Relaxed structures from a DFT study of a Si dangling bond (backed by three Si, a centre of the Pb family) near the interface of SiO2 on Si0.75Ge0.25(110) strained to Si

They can include metastable forms and reference structures, such as a clean host or a free molecule. Learned potentials proposed many of the starting structures, and made any amorphous part.

A reaction's end (Ge24H6O73Si128, charge +1, net moment 1 μB), relaxed in r2SCAN:
231
Lattice="10.8886 0 0 0 11.5491 0 -0.1192 0.8476 31.2664" pbc="T T T"
Si 1.509 4.099 0.543
Si 1.493 0.327 0.607
Si 7.932 2.164 0.627
Si 7.967 6.081 0.628
Si 1.465 7.904 0.645
Si 2.862 6.04 0.673
Si 2.726 9.886 0.693
Si 6.634 0.217 0.847
Si 2.9 2.206 0.766
Si 6.683 4.138 0.83
Si 6.714 8.04 0.836
Si 8.077 9.939 0.799
Si 9.496 2.206 2.447
Si 0.018 4.124 2.45
Si 0.004 0.308 2.495
Si 9.497 6.029 2.458
Ge 0.017 7.955 2.563
Si 9.543 9.929 2.613
Si 4.029 6.053 2.706
Si 3.988 9.909 2.682
Si 5.347 0.251 2.776
Si 4.047 2.184 2.78
Ge 5.401 4.127 2.802
Ge 5.394 8 2.786
Si 1.238 0.275 4.53
Si 8.159 2.198 4.454
Si 1.285 4.164 4.479
Si 8.199 6.049 4.484
Si 6.785 0.293 4.608
Ge 2.611 2.204 4.633
Si 6.856 4.134 4.649
Si 2.666 6.052 4.594
Si 1.299 7.949 4.601
Ge 2.643 9.907 4.624
Ge 8.184 9.908 4.59
Si 6.824 7.951 4.66
Si 5.456 0.263 6.548
Si 10.847 0.251 6.495
Ge 9.465 2.175 6.468
Si 5.468 4.149 6.545
Ge -0.024 4.155 6.48
Si 4.081 6.048 6.492
Si 9.496 6.093 6.454
Si 10.861 7.985 6.539
Si 4.08 9.905 6.549
Ge 4.076 2.213 6.575
Si 5.432 7.978 6.557
Si 9.511 9.895 6.567
Ge 8.12 6.069 8.409
Ge 1.345 0.274 8.453
Si 6.791 0.272 8.477
Si 2.699 2.228 8.512
Si 8.124 2.196 8.456
Si 1.332 4.113 8.463
Si 6.774 4.108 8.482
Ge 2.714 6.055 8.458
Si 1.338 8.002 8.464
Si 6.747 8.012 8.51
Si 2.737 9.881 8.487
Si 8.144 9.904 8.484
Si 4.013 2.208 10.442
Si 9.488 2.196 10.383
Si -0.016 4.095 10.39
Ge 5.416 4.132 10.45
Si 4.073 6.09 10.413
Ge 9.542 6.071 10.382
Si 0.018 8.026 10.419
Si 9.514 9.906 10.398
Si -0.037 11.827 10.418
Ge 5.406 11.823 10.432
Si 5.426 7.989 10.462
Si 4.038 9.869 10.453
Si 8.136 2.202 12.316
Si 1.316 4.118 12.33
Ge 2.679 6.075 12.339
Si 1.35 11.805 12.334
Si 2.665 2.201 12.362
Si 6.791 4.109 12.401
Ge 8.143 6.066 12.375
Si 1.306 8.027 12.396
Si 6.737 7.994 12.42
Si 2.711 9.901 12.403
Ge 8.147 9.898 12.36
Si 6.777 11.843 12.388
Si 4.098 2.184 14.223
Ge 9.511 2.236 14.261
Si 5.449 4.105 14.335
Si 0.017 4.162 14.278
Ge 4.099 6.088 14.32
Si 9.531 6.07 14.305
Si -0.027 7.987 14.345
Ge -0.038 11.768 14.281
Si 5.434 11.825 14.323
Si 5.437 8.043 14.39
Si 9.449 9.845 14.356
Si 4.037 9.928 14.37
Si 1.452 4.204 16.148
Ge 8.1 6.066 16.212
Ge 8.201 2.199 16.286
Si 3.029 2.498 16.256
Si 6.753 4.107 16.284
Si 2.753 6.104 16.271
Si 8.073 9.907 16.268
Si 1.12 11.559 16.344
Si 6.757 11.838 16.263
H 1.874 1.403 16.414
Ge 1.286 8 16.371
Si 6.691 8.019 16.395
Si 2.756 9.901 16.383
Si 0.219 4.185 18.092
Si 9.544 5.939 18.069
Si 4.191 2.23 18.243
Si 9.669 2.33 18.19
Si 4.031 6.027 18.23
Si 9.352 9.921 18.217
Si 5.456 11.801 18.233
Si 5.473 4.164 18.282
Si 10.678 7.973 18.284
Si 10.772 11.768 18.346
Si 5.305 7.963 18.389
Si 4.004 9.984 18.415
O 8.636 2.775 19.391
O 8.643 5.523 19.387
O 1.079 4.319 19.502
O 6.442 11.749 19.544
O 6.417 4.165 19.631
O 3.084 6.024 19.57
O 8.447 10.028 19.589
O 0.843 11.559 19.656
O 6.111 7.69 19.814
O 3.122 10.275 19.779
Si 7.998 4.154 19.973
Si 1.923 5.336 20.456
Si 7.393 10.851 20.499
Si 0.282 7.915 20.574
Si 1.775 10.64 20.625
O 0.994 6.525 21.034
O 1.094 9.238 21.042
H 9.839 7.963 21.201
O 6.577 9.74 21.338
Si 6.093 8.192 21.354
O 8.321 4.131 21.523
O 8.095 11.88 21.52
O 2.546 4.515 21.679
O 4.608 8.187 22.008
O 1.978 11.476 21.972
O 6.997 7.223 22.302
O 3.14 2.105 22.594
O 4.992 3.993 22.589
Si 3.399 3.694 22.756
Si 7.733 0.843 23.019
O 6.647 2.03 23.009
Si 8.765 4.616 22.982
O 9.204 6.183 23.027
Si 2.123 0.993 23.183
O 10.014 3.743 23.481
Si 8.109 7.288 23.502
Si 6.119 3.424 23.622
Si 4.436 8.333 23.619
O 0.755 1.714 23.657
O 8.416 8.883 23.667
O 9.083 1.288 23.752
O 7.404 4.384 23.849
O 7.044 11.185 23.807
O 3.19 9.272 23.983
Si 10.249 2.303 24.194
O 4.131 6.859 24.232
O 5.814 8.944 24.231
O 2.966 4.061 24.28
Si 7.225 9.724 24.426
O 2.721 11.776 24.479
O 0.784 10.112 24.825
H 0.335 9.27 24.921
Si 2.385 10.268 24.982
O 5.368 3.273 25.058
O 7.83 6.859 25.058
Si 3.92 3.802 25.577
O 10.137 2.532 25.798
Si 3.625 6.697 25.769
O 2.022 6.954 25.864
O 7.575 9.918 25.99
O 10.302 7.169 26.114
O 9.091 4.889 26.333
O 4.026 5.234 26.333
Si 8.824 6.484 26.288
O 3.275 2.684 26.527
O 2.853 10.009 26.514
H 6.68 12.265 26.497
O 4.388 7.853 26.589
Si 0.812 7.037 26.932
Si 9.469 3.443 26.959
Si 6.76 10.899 27.012
O 5.291 10.296 27.204
Si 4.068 9.276 27.294
O 8.126 2.808 27.614
O 8.154 7.046 27.641
O 1.374 1.313 27.785
O 0.868 5.76 27.892
O 1.013 8.311 27.891
Si 2.651 2.283 27.951
O 10.474 3.583 28.224
O 7.472 10.885 28.463
O 9.863 12.038 28.544
O 2.176 3.633 28.719
O 9.682 9.435 28.708
Si 0.792 4.463 28.828
O 3.735 1.485 28.854
O 7.38 4.959 28.923
O 3.845 8.882 28.852
Si 7.451 3.36 28.982
Si 7.432 6.558 28.994
Si 0.537 12.133 28.955
O 5.928 2.844 29.067
O 5.928 7.159 29.081
Si 0.356 9.19 29.058
O 1.11 10.624 29.13
Si 8.934 10.821 29.095
Si 4.803 2.068 29.915
Si 4.767 7.992 29.85
O 8.306 2.914 30.301
O 8.325 6.986 30.293
O 0.659 1.344 30.385
O 0.548 4.869 30.376
O 0.475 8.519 30.523
O 3.791 6.976 30.656
O 8.876 10.914 30.704
O 5.521 0.909 30.784
H 3.558 10.75 30.826
O 4.006 3.06 30.917
O 5.509 9.009 30.863
H 5.586 5.034 30.983

A reaction's end (Ge24H6O73Si128, charge +1, net moment 1 μB), relaxed in HSE06:
231
Lattice="10.8886 0 0 0 11.5491 0 -0.1192 0.8476 31.2664" pbc="T T T"
Si 1.511 4.097 0.542
Si 1.5 0.324 0.628
Si 7.935 2.167 0.642
Si 7.966 6.083 0.631
Si 2.865 6.04 0.673
Si 1.467 7.904 0.655
Si 2.73 9.883 0.716
Si 2.905 2.206 0.778
Si 6.686 4.141 0.843
Si 6.708 8.04 0.843
Si 8.065 9.943 0.801
Si 6.627 0.227 0.86
Si 0.005 0.305 2.507
Si 9.497 2.208 2.459
Si 0.02 4.123 2.45
Si 9.494 6.028 2.463
Ge 0.015 7.952 2.571
Si 9.538 9.931 2.612
Si 4.027 6.053 2.711
Si 3.987 9.912 2.702
Si 5.346 0.25 2.791
Si 4.048 2.188 2.792
Ge 5.408 4.126 2.817
Ge 5.395 7.995 2.799
Si 1.233 0.276 4.539
Si 8.162 2.193 4.459
Si 1.281 4.17 4.48
Si 8.205 6.043 4.488
Si 6.783 0.295 4.618
Ge 2.611 2.2 4.647
Si 2.67 6.048 4.599
Si 1.296 7.948 4.609
Ge 2.646 9.901 4.643
Ge 8.188 9.904 4.596
Si 6.86 4.136 4.665
Si 6.825 7.95 4.675
Si 10.853 0.239 6.507
Ge 9.463 2.175 6.474
Ge -0.018 4.147 6.488
Si 4.079 6.049 6.499
Si 9.495 6.097 6.459
Si -0.023 7.978 6.549
Si 5.462 0.255 6.56
Ge 4.074 2.214 6.589
Si 5.472 4.145 6.555
Si 5.437 7.969 6.572
Si 4.082 9.904 6.567
Si 9.509 9.894 6.577
Ge 8.128 6.059 8.417
Ge 1.341 0.274 8.469
Si 6.789 0.271 8.488
Si 2.704 2.219 8.531
Si 8.129 2.186 8.465
Si 1.331 4.114 8.477
Si 6.773 4.107 8.49
Ge 2.72 6.049 8.468
Si 1.333 8.004 8.477
Si 6.746 8.014 8.525
Si 2.741 9.871 8.502
Si 8.149 9.896 8.496
Si 9.486 2.192 10.389
Si -0.009 4.081 10.407
Si 4.074 6.094 10.427
Ge 9.542 6.069 10.397
Si 0.021 8.02 10.432
Si 9.51 9.906 10.413
Si -0.033 11.817 10.438
Ge 5.408 11.811 10.445
Si 4.007 2.208 10.466
Ge 5.42 4.121 10.457
Si 5.434 7.985 10.479
Si 4.03 9.867 10.471
Si 8.135 2.192 12.317
Si 1.318 4.106 12.348
Si 2.679 2.185 12.394
Si 6.781 4.099 12.413
Ge 2.679 6.064 12.351
Ge 8.137 6.053 12.383
Si 1.306 8.027 12.408
Si 6.741 7.999 12.437
Si 2.71 9.899 12.421
Ge 8.163 9.899 12.387
Si 1.343 11.809 12.357
Si 6.773 11.842 12.403
Ge 9.521 2.223 14.248
Si 4.055 2.174 14.3
Si 5.424 4.07 14.328
Si 0.013 4.154 14.294
Ge 4.1 6.072 14.333
Si 9.532 6.069 14.306
Ge 0.019 11.779 14.348
Si 5.419 11.825 14.323
Si -0.024 7.981 14.354
Si 5.43 8.036 14.397
Si 4.031 9.924 14.39
Si 9.485 9.868 14.378
Si 1.461 4.102 16.149
Ge 8.077 6.058 16.19
Si 2.782 2.169 16.257
Ge 8.204 2.194 16.268
Si 6.741 4.093 16.257
Si 2.729 6.036 16.266
Si 8.079 9.91 16.26
Si 6.756 11.829 16.25
Si 1.358 11.853 16.332
Ge 1.303 7.976 16.368
Si 6.69 8.025 16.393
Si 2.711 9.925 16.373
Si 9.519 5.941 18.048
Si 0.195 4.2 18.069
Si 4.119 2.18 18.204
Si 9.674 2.332 18.175
Si 5.448 4.105 18.227
Si 4.039 5.986 18.203
Si 9.411 9.978 18.171
Si 5.454 11.796 18.207
Si 10.656 7.977 18.252
Si -0.029 11.816 18.257
Si 5.283 7.947 18.372
Si 4 9.978 18.378
O 8.596 5.5 19.34
H 3.192 2.171 19.372
O 8.636 2.755 19.378
O 1.049 4.345 19.481
O 6.437 11.733 19.521
O 6.393 4.099 19.578
O 3.11 5.972 19.553
O 8.531 10.124 19.555
O 0.862 11.593 19.616
O 3.126 10.288 19.746
O 6.09 7.684 19.798
Si 7.968 4.127 19.931
Si 1.918 5.338 20.429
Si 0.286 7.929 20.532
Si 7.426 10.871 20.462
Si 1.776 10.66 20.578
O 1.025 6.557 20.994
O 1.083 9.263 20.982
H 9.856 7.961 21.188
Si 6.113 8.2 21.328
O 6.651 9.723 21.29
O 8.277 4.135 21.486
O 8.079 11.907 21.509
O 2.505 4.516 21.671
O 1.961 11.472 21.947
O 4.637 8.228 22.002
O 6.997 7.228 22.291
O 3.086 2.108 22.579
O 4.952 3.975 22.572
Si 3.358 3.69 22.738
Si 8.725 4.605 22.944
Si 7.703 0.837 23.008
O 6.614 2.018 23.014
O 9.185 6.164 23.01
Si 2.081 0.985 23.157
O 9.96 3.717 23.451
Si 8.107 7.279 23.489
O 0.705 1.692 23.633
Si 6.085 3.419 23.601
Si 4.455 8.348 23.608
O 8.426 8.87 23.662
O 9.037 1.272 23.776
O 7.364 4.387 23.811
O 7.021 11.163 23.775
O 3.225 9.301 23.977
Si 10.21 2.291 24.177
O 4.112 6.88 24.216
O 5.836 8.92 24.244
O 2.94 4.058 24.267
Si 7.237 9.716 24.409
O 2.685 11.788 24.462
H 0.391 9.209 24.826
O 0.803 10.072 24.831
O 5.345 3.279 25.043
Si 2.398 10.276 24.97
O 7.84 6.855 25.05
Si 3.901 3.809 25.555
Si 3.612 6.708 25.749
O 10.122 2.541 25.784
O 2.011 6.965 25.863
O 7.597 9.938 25.967
O 10.298 7.155 26.136
O 9.072 4.887 26.339
O 4.009 5.243 26.304
Si 8.818 6.481 26.287
H 6.667 0.721 26.479
O 3.264 2.7 26.523
O 2.883 10.03 26.501
O 4.377 7.849 26.585
Si 0.813 7.045 26.939
Si 9.472 3.448 26.953
Si 6.775 10.904 26.989
O 5.322 10.276 27.202
Si 4.083 9.278 27.28
O 8.144 2.813 27.641
O 8.143 7.039 27.641
O 1.394 1.314 27.814
O 0.893 5.782 27.915
O 1.009 8.321 27.896
Si 2.663 2.296 27.95
O 10.493 3.602 28.202
O 7.497 10.904 28.435
O 9.885 12.041 28.568
O 2.185 3.641 28.721
O 9.691 9.444 28.735
O 3.76 1.512 28.848
Si 0.804 4.472 28.823
O 3.864 8.888 28.843
Si 7.472 3.367 29.003
O 7.392 4.963 28.953
Si 7.434 6.559 28.998
Si 0.557 12.13 28.976
O 5.952 2.853 29.103
O 5.928 7.15 29.094
Si 0.365 9.196 29.068
Si 8.941 10.832 29.096
O 1.124 10.624 29.152
Si 4.769 7.994 29.846
Si 4.812 2.082 29.926
O 8.321 2.928 30.327
O 8.317 6.995 30.301
O 0.675 1.332 30.41
O 0.56 4.86 30.378
O 0.491 8.523 30.532
O 3.785 6.99 30.657
O 8.843 10.925 30.702
O 5.514 0.921 30.804
O 4.005 3.062 30.93
O 5.51 8.999 30.871
H 3.569 10.752 30.855
H 5.582 5.03 31.003

A reaction's end (Ge24H6O73Si128, charge +1, net moment 1 μB), relaxed in HSE06:
231
Lattice="10.8886 0 0 0 11.5491 0 -0.1192 0.8476 31.2664" pbc="T T T"
Si 1.498 0.324 0.637
Si 1.511 4.098 0.555
Si 7.965 6.082 0.637
Si 7.932 2.169 0.65
Si 2.862 6.042 0.682
Si 1.467 7.904 0.662
Si 2.728 9.884 0.721
Si 2.9 2.206 0.786
Si 6.684 4.14 0.848
Si 6.71 8.037 0.849
Si 8.064 9.942 0.81
Si 6.629 0.225 0.864
Si 0.001 0.308 2.512
Si 9.497 2.207 2.464
Si 0.016 4.126 2.458
Si 9.494 6.027 2.467
Ge 0.012 7.954 2.575
Si 9.54 9.93 2.617
Si 4.027 6.051 2.715
Si 3.989 9.91 2.704
Si 5.345 0.252 2.792
Si 4.05 2.185 2.795
Ge 5.403 4.129 2.821
Ge 5.392 7.998 2.801
Si 1.235 0.273 4.542
Si 8.159 2.197 4.464
Si 1.284 4.166 4.485
Si 8.201 6.047 4.492
Si 6.786 0.294 4.618
Ge 2.608 2.203 4.644
Si 2.665 6.051 4.602
Si 1.298 7.946 4.611
Ge 2.641 9.906 4.641
Ge 8.184 9.908 4.597
Si 6.861 4.134 4.663
Si 6.827 7.948 4.672
Si 10.848 0.246 6.503
Ge 9.466 2.172 6.473
Ge -0.023 4.155 6.487
Si 4.083 6.046 6.496
Si 9.498 6.093 6.457
Si 10.86 7.984 6.546
Si 5.458 0.26 6.556
Ge 4.078 2.211 6.584
Si 5.47 4.149 6.552
Si 5.433 7.975 6.566
Si 4.085 9.902 6.56
Si 9.512 9.892 6.573
Ge 8.122 6.066 8.411
Ge 1.347 0.27 8.459
Si 6.794 0.269 8.48
Si 2.699 2.226 8.52
Si 8.125 2.192 8.457
Si 1.334 4.11 8.469
Si 6.777 4.104 8.483
Ge 2.715 6.054 8.461
Si 1.338 8.001 8.466
Si 6.75 8.011 8.515
Si 2.739 9.875 8.493
Si 8.145 9.901 8.486
Si 4.009 2.206 10.45
Si 9.489 2.19 10.378
Si -0.012 4.087 10.395
Ge 5.415 4.127 10.445
Si 4.08 6.092 10.414
Ge 9.547 6.066 10.383
Si 0.021 8.025 10.418
Si 9.515 9.903 10.397
Si -0.035 11.822 10.421
Ge 5.4 11.819 10.429
Si 5.432 7.989 10.467
Si 4.04 9.861 10.455
Si 8.13 2.194 12.301
Si 1.322 4.104 12.332
Ge 2.68 6.067 12.337
Si 1.355 11.798 12.33
Si 2.675 2.188 12.375
Si 6.783 4.098 12.396
Ge 8.135 6.058 12.369
Si 1.311 8.028 12.392
Si 6.746 7.997 12.422
Si 2.718 9.899 12.401
Ge 8.156 9.908 12.364
Si 6.771 11.841 12.382
Ge 9.552 2.202 14.206
Si 4.062 2.168 14.275
Si 5.427 4.064 14.317
Si 0.006 4.158 14.27
Ge 4.116 6.076 14.316
Si 9.53 6.072 14.291
Si -0.046 7.999 14.321
Ge 0.036 11.766 14.316
Si 5.423 11.827 14.31
Si 5.433 8.047 14.384
Si 4.034 9.926 14.376
Si 9.468 9.877 14.354
Si 1.439 4.09 16.133
Ge 8.277 2.142 16.244
Si 2.77 2.17 16.228
Si 6.85 4.043 16.176
Si 2.644 6.061 16.18
Ge 8.098 6.065 16.2
Si 6.761 11.834 16.237
Ge 1.257 8.019 16.342
Si 8.082 9.909 16.259
Si 1.353 11.845 16.315
Si 6.691 8.022 16.38
Si 2.719 9.934 16.364
H 5.014 5.261 18.009
Si 0.205 4.191 18.063
Si 9.526 5.928 18.061
Si 3.823 6.305 18.146
Si 4.062 2.16 18.185
Si 9.718 2.305 18.17
Si 5.649 3.809 18.164
Si 9.405 9.978 18.172
Si -0.01 11.796 18.249
Si 5.465 11.832 18.209
Si 10.647 7.977 18.258
Si 5.308 8.066 18.378
Si 3.992 10.046 18.378
O 8.714 2.717 19.407
O 8.603 5.467 19.351
O 1.074 4.328 19.471
O 6.439 11.766 19.524
O 6.452 3.977 19.559
O 3.149 5.923 19.552
O 8.517 10.135 19.551
O 0.876 11.586 19.613
O 6.061 7.671 19.796
O 3.148 10.319 19.767
Si 8.031 4.079 19.952
Si 1.925 5.314 20.434
Si 0.301 7.93 20.53
Si 7.418 10.883 20.463
Si 1.784 10.668 20.591
O 1.053 6.553 20.968
O 1.114 9.254 20.973
H 9.883 7.953 21.206
Si 6.104 8.199 21.333
O 6.625 9.727 21.263
O 8.287 4.11 21.508
O 8.074 11.906 21.517
O 2.525 4.509 21.671
O 4.631 8.217 22.007
O 1.945 11.474 21.96
O 7.008 7.232 22.277
O 3.088 2.102 22.578
O 4.961 3.965 22.576
Si 3.369 3.68 22.749
Si 7.707 0.831 23.022
O 6.621 2.015 23.029
Si 8.73 4.599 22.967
O 9.184 6.159 23.002
Si 2.081 0.987 23.172
O 9.965 3.716 23.472
Si 8.11 7.279 23.489
O 0.711 1.699 23.649
Si 6.088 3.413 23.617
Si 4.452 8.342 23.618
O 8.428 8.869 23.657
O 9.046 1.265 23.779
O 7.364 4.387 23.822
O 7.021 11.153 23.775
O 3.232 9.309 23.981
Si 10.213 2.287 24.199
O 4.103 6.875 24.219
O 5.844 8.905 24.236
O 2.945 4.052 24.27
Si 7.24 9.708 24.417
O 2.692 11.787 24.468
O 0.807 10.08 24.82
H 0.374 9.233 24.925
O 7.846 6.851 25.046
Si 2.4 10.276 24.98
O 5.342 3.275 25.052
Si 3.897 3.805 25.569
O 10.116 2.534 25.799
Si 3.607 6.706 25.757
O 2.006 6.962 25.868
O 7.601 9.93 25.97
O 10.297 7.155 26.138
O 9.074 4.884 26.336
O 4.007 5.241 26.308
Si 8.818 6.478 26.294
O 3.256 2.695 26.527
O 2.878 10.024 26.508
H 6.68 12.264 26.478
O 4.377 7.852 26.579
Si 0.81 7.042 26.95
Si 9.466 3.447 26.968
Si 6.779 10.9 26.995
O 5.32 10.277 27.186
Si 4.085 9.277 27.287
O 8.136 2.812 27.645
O 8.136 7.038 27.64
O 1.387 1.314 27.817
O 0.886 5.777 27.918
O 1.007 8.322 27.898
Si 2.657 2.293 27.96
O 10.487 3.603 28.213
O 7.495 10.894 28.439
O 9.88 12.038 28.571
O 2.181 3.642 28.721
O 9.69 9.442 28.732
O 3.757 1.509 28.85
Si 0.801 4.472 28.837
O 3.869 8.887 28.845
O 7.388 4.962 28.942
Si 7.462 3.367 29.011
Si 7.429 6.558 29.004
Si 0.551 12.13 28.983
O 5.942 2.855 29.1
O 5.924 7.149 29.092
Si 0.363 9.195 29.075
O 1.121 10.623 29.149
Si 8.94 10.826 29.104
Si 4.807 2.082 29.932
Si 4.77 7.992 29.856
O 8.314 2.928 30.329
O 8.316 6.99 30.302
O 0.672 1.332 30.413
O 0.559 4.862 30.386
O 0.489 8.523 30.535
O 3.782 6.991 30.66
O 8.844 10.917 30.707
O 5.516 0.923 30.804
O 3.995 3.061 30.929
O 5.514 9 30.872
H 3.562 10.751 30.856
H 5.584 5.031 31.004
